Calculated properties

## TlInSe [C2/m]
PET-OMat-S (machine-learned potential) results
bulk modulus B0: 21 GPa

## chalcopyrite MgSnAs2 [I-42d]
DFT-HSE06 results
bulk modulus B0: 54 GPa

## Sr₄Rh₂Au₂CN [I4/mmm]
PET-OMat-S (machine-learned potential) results
bulk modulus B0: 64 GPa

## BaPdZn₂ [R3m]
DFT-PBEsol results
bulk modulus B0: 52 GPa

## MgScNi [P4/mmm]
DFT-PBEsol results
bulk modulus B0: 70 GPa

## RbNaPb₂Sb₂ [Cm]
PET-MAD-S 1.6 (machine-learned potential) results
bulk modulus B0: 21 GPa

## Pt₄AuSn [P2₁/m]
DFT-PBEsol results
bulk modulus B0: 226 GPa

## ordered WGe₀.₂Si₁.₈ [I4mm]
PET-MAD-S 1.6 (machine-learned potential) results
bulk modulus B0: 200 GPa

## In₆Ga₃BP₄As₆ [C2]
MACE-MPA-0 (machine-learned potential) results
bulk modulus B0: 62 GPa

## Sc₄GeN₃ [P6₃/mmc]
DFT-HSE06 results
bulk modulus B0: 163 GPa

## ordered AlP₀.₆Sb₀.₄ [Imm2]
PET-OMat-S (machine-learned potential) results
bulk modulus B0: 65 GPa

## ordered Ba₀.₅Ca₀.₅P [P6̄m2]
DFT-HSE06 results
bulk modulus B0: 46 GPa

## YRhNiB₂C [I4̄m2]
DFT-PBEsol results
bulk modulus B0: 214 GPa

## Pt2NiAl3 [R3m]
DFT-HSE06 results
bulk modulus B0: 143 GPa

## Mg₃Hf₃Zr [P6₃/m]
DFT-PBEsol results
bulk modulus B0: 76 GPa

## Nb₅B₂P [I4/mcm]
DFT-HSE06 results
bulk modulus B0: 252 GPa

## MgTiOs₂ [Cmmm]
PET-MAD-S 1.6 (machine-learned potential) results
bulk modulus B0: 160 GPa

## Pt₄Mg₅Ga [C2/m]
PET-OMat-S (machine-learned potential) results
bulk modulus B0: 92 GPa

## CsRbH₂Br₃Cl [C2]
DFT-HSE06 results
bulk modulus B0: 10 GPa

## HgZnSeTe [Pmn2₁]
Stillinger-Weber (force field) results
bulk modulus B0: 57 GPa

## Ca₂ScBiO₆ [P2₁/c]
DFT-PBEsol results
bulk modulus B0: 141 GPa

## Hg₂SnGeP₄ [I4̄]
MACE-MPA-0+D3(BJ) (machine-learned potential) results
bulk modulus B0: 77 GPa

## tetrataenite (FeNi)
DFT-r2SCAN results
bulk modulus B0: 194 GPa

## Y₃Pd₂Ga₃Ge [P6̄2m]
DFT-PBEsol results
bulk modulus B0: 97 GPa